| compound | space group | system | functional | remark | rate of change of formation energy with (001) in-plane biaxial tensile strain at charge 0 [meV/%] | strain derivative of the defect formation energy for uniaxial stress along [100] (tensile strain positive), charge state 0, minimum over defect orientations [meV/%] | highest slope of formation energy vs. tensile strain among defect orientations, uniaxial stress along [100], charge 0 [meV/%] |
|---|---|---|---|---|---|---|---|
| alpha-aluminum(III) oxide | R-3c, #167 | magnesium–magnesium complex (Mg_Al–Mg_Al), in its lowest form at each charge | DD-r²SCAN | the supercell may bias an open shell's anisotropy; not checked against measurements | -280 | -138 | -51 |